Computed values

We ran HSE06+D3 on LiGaGe-type BeLiSb and found that its calculated minimum direct energy gap is 1.58 eV, its calculated SOC-corrected band gap is 1.04 eV, its crystallographic density Dx is 4.90 g/cm³ and its energy relative to competing phases is 18 meV atom⁻¹. We ran HSE on BaRh2Ge4S6 [Pbca] and found that its calculated minimum direct energy gap is 2.06 eV and its calculated SOC-corrected band gap is 2.06 eV. We ran HSE on AlGaMgO4 [P4_122, #91] and found that its calculated minimum direct energy gap is 5.58 eV and its calculated SOC-corrected band gap is 5.57 eV. When In3AsTe3 [Cm, #8] is calculated with HSE, the calculated minimum direct energy gap is 0.44 eV and the calculated SOC-corrected band gap is 0.35 eV. When chalcopyrite copper indium disulfide [I-42d, #122] is calculated with HSE, the calculated minimum direct energy gap is 1.22 eV and the calculated SOC-corrected band gap is 1.21 eV. Experimentally, it has a band gap of 1.55 eV (bulk) and a band gap of 1.53 eV (chalcopyrite, 300 K). When kesterite-type copper magnesium tin selenide is calculated with HSE, the calculated minimum direct energy gap is 1.10 eV, the calculated SOC-corrected band gap is 1.03 eV, the crystallographic density Dx is 5.00 g/cm³ and the energy relative to competing phases is -2 meV atom⁻¹. Experiment gives Cu2MgSnSe4 (tetragonal, I-42m) a density of 5.188 g/cm³ (polycrystal, directly measured). We ran r²SCANh on Ga2SiTe [I-42d, #122] and found that its calculated minimum direct energy gap is 1.65 eV, its calculated SOC-corrected band gap is 1.36 eV, its crystallographic density Dx is 4.78 g/cm³ and its energy relative to competing phases is 22 meV atom⁻¹. When Ruddlesden-Popper Mn2Sr3O7 is calculated with r²SCAN, the calculated minimum direct energy gap is 1.14 eV. When CaCu2SnSe4 [I-4] is calculated with HSE, the calculated minimum direct energy gap is 1.00 eV and the calculated SOC-corrected band gap is 0.93 eV. When AlPO4 (aluminium orthophosphate) [I-4, #82] is calculated with HSE, the calculated minimum direct energy gap is 7.79 eV. When Sc3FeO6 [R-3, #148] is calculated with HSE, the calculated minimum direct energy gap is 3.78 eV. When Sr3SiO5 (strontium oxyorthosilicate) [I4/mcm, #140] is calculated with r²SCAN, the calculated minimum direct energy gap is 4.67 eV. When MgB2O4 (magnesium metaborate) [C2/c, #15] is calculated with HSE, the calculated minimum direct energy gap is 9.05 eV. We ran HSE on BaZnSiO4 [P63] and found that its calculated minimum direct energy gap is 5.49 eV, its calculated SOC-corrected band gap is 5.44 eV, its crystallographic density Dx is 4.66 g/cm³ and its energy relative to competing phases is 8 meV atom⁻¹. When CuAl2Cr3S8 [R3m] is calculated with HSE, the calculated minimum direct energy gap is 2.14 eV. We ran HSE on Tl2PbMo2O8 [R-3m] and found that its calculated minimum direct energy gap is 4.31 eV. When CrSc2F9 [P-3m1, #164] is calculated with r²SCAN, the calculated minimum direct energy gap is 3.60 eV. We ran HSE on PtZnNd2O6 [P2_1/c, #14] (remark: 4f levels left out) and found that its calculated minimum direct energy gap is 3.45 eV and its calculated SOC-corrected band gap is 3.35 eV. When Mo2YCsO8 [P2/c, #13] is calculated with HSE, the calculated minimum direct energy gap is 5.03 eV. We ran r²SCAN+U on spherocobaltite (cobaltous carbonate) and found that its calculated minimum direct energy gap is 3.48 eV. When ZrGeO4 (zirconium orthogermanate) [I4_1/amd, #141] is calculated with HSE, the calculated minimum direct energy gap is 6.37 eV, the calculated SOC-corrected band gap is 6.37 eV, the crystallographic density Dx is 5.39 g/cm³ and the energy relative to competing phases is 11 meV atom⁻¹. We ran HSE on CdBeSi2P4 [I-4, #82] and found that its calculated minimum direct energy gap is 2.06 eV, its calculated SOC-corrected band gap is 2.01 eV, its crystallographic density Dx is 3.32 g/cm³ and its energy relative to competing phases is 51 meV atom⁻¹. When PdCaF6 [R-3, #148] is calculated with HSE, the calculated minimum direct energy gap is 4.52 eV. We ran HSE on lead-tin yellow type I (Pb2SnO4) [P4_2/mbc, #135] and found that its calculated minimum direct energy gap is 3.31 eV. When rhombohedral AlBiO3 is calculated with HSE, the calculated minimum direct energy gap is 4.14 eV and the calculated SOC-corrected band gap is 3.71 eV. We ran HSE on ZnBa2N2 [I4/mmm, #139] and found that its calculated minimum direct energy gap is 1.34 eV. When La3BiO7 [Cmcm] is calculated with HSE, the calculated minimum direct energy gap is 3.20 eV, the calculated SOC-corrected band gap is 2.96 eV, the crystallographic density Dx is 7.04 g/cm³ and the energy relative to competing phases is -43 meV atom⁻¹. We ran HSE on CuCsSe4 [P2_12_12_1, #19] and found that its calculated minimum direct energy gap is 1.99 eV and its calculated SOC-corrected band gap is 1.90 eV. We ran HSE on Al5C3N [P63mc] and found that its calculated minimum direct energy gap is 2.45 eV. We ran HSE on LiNbO3-type MgTiO3 [R3c] and found that its calculated minimum direct energy gap is 5.32 eV. Experiment gives MgTiO3 (geikielite, R-3) a band gap of 3.7 eV. We ran HSE on AgSbBr4 [C2/c, #15] and found that its calculated minimum direct energy gap is 2.89 eV. When zircon-type thorium orthogermanate is calculated with HSE, the calculated minimum direct energy gap is 6.01 eV, the crystallographic density Dx is 7.13 g/cm³ and the energy relative to competing phases is -33 meV atom⁻¹. Measurements on it find a density of 7.16 g/cm³ (zircon (β), X-ray density).